Calculated properties

* columbium [#229], substitutional Mn: r²SCAN + defect scattering theory (remark: it's magnetic in only some functionals) residual resistivity per atomic percent in the dilute limit 2.58 μΩ cm per at.%